First-principles data

When La2Se3 (lanthanum(III) selenide) (R-3c, No. 167) is calculated with r2SCAN meta-GGA, the a-axis lattice constant is 7.641 Å, the cell length c is 19.98 Å, the mass per unit volume is 5.075 g/cm3 and the average nearest-neighbor distance is 2.985 Å. Experimentally, La2Se3 (cubic, I-43d) has a density of 6.15 g/cm³.
When Ag1 In1 Mn1 Zn1 (P4mm, No. 99) (-0.75% uniaxial strain along [110]) is calculated with r2SCAN meta-GGA, the a-axis lattice constant is 3.087 Å, the cell length c is 7.082 Å, the mass per unit volume is 8.443 g/cm3, the average nearest-neighbor distance is 2.717 Å, the minimum first-shell distance around Ag is 2.719 Å and the maximum first-shell bond length around silver is 3.121 Å.
When N (nitrogen) (P6_3/mmc, No. 194) (+1.5% uniaxial strain along [11-20]) is calculated with HSE06+D3, the a-axis lattice constant is 3.670 Å, the mass per unit volume is 1.067 g/cm3, the average nearest-neighbor distance is 1.102 Å, the minimum first-shell distance around N is 1.102 Å, the maximum first-shell bond length around nitrogen is 1.102 Å and the mean ε_trans is -0.414 %. Measurements on unstrained N2 (hexagonal, P63/mmc) find a = 4.03, c = 6.59 Å (39 K). Measurements on unstrained N2 (β, hcp, P63/mmc) find a density of 0.995 g/cm³ (39 K, X-ray diffraction).
When N4 Ti2 V1 Zr1 (R3m, No. 160) is calculated with r2SCAN meta-GGA, the a-axis lattice constant is 3.043 Å, the cell length c is 29.63 Å, the mass per unit volume is 6.163 g/cm3 and the average nearest-neighbor distance is 2.127 Å.
When S2 Sc3 Se2 (C2/m, No. 12) (+2% biaxial strain in the (001) plane) is calculated with r2SCAN meta-GGA, the a-axis lattice constant is 12.59 Å, the unit-cell parameter b is 3.797 Å, the cell length c is 6.511 Å, the mass per unit volume is 3.859 g/cm3, the average nearest-neighbor distance is 2.641 Å and the minimum first-shell distance around S is 2.622 Å.
When ordered In1.5Al0.5O3 (R-3, No. 148) is calculated with HSE06 hybrid DFT, the a-axis lattice constant is 8.835 Å, the cell length c is 10.45 Å, the mass per unit volume is 6.595 g/cm3, the average nearest-neighbor distance is 1.987 Å and the average distance between In and its 6 nearest neighbours is 2.180 Å.
When Ag1 Ga2 Zr1 (P4/mmm, No. 123) (-1.5% biaxial strain in the (001) plane) is calculated with r2SCAN meta-GGA, the a-axis lattice constant is 4.149 Å, the cell length c is 3.999 Å, the mass per unit volume is 8.164 g/cm3, the average nearest-neighbor distance is 2.881 Å, the minimum first-shell distance around Ag is 2.881 Å and the maximum first-shell bond length around silver is 2.934 Å.
We ran HSE06 hybrid DFT on Cd1 S3 Te1 Zn3 (Cm, No. 8) (+3% uniaxial strain along [100]) and found that its a-axis lattice constant is 15.50 Å, its unit-cell parameter b is 3.986 Å, its cell length c is 7.001 Å, its mass per unit volume is 4.669 g/cm3, its average nearest-neighbor distance is 2.438 Å and its minimum first-shell distance around Te is 2.576 Å.